Within WC, a ZnCdS₂(112̄0) slab (space group R3m) (film thickness 4.0 Å) is found to have an ionization potential (IP) of 6.2 eV.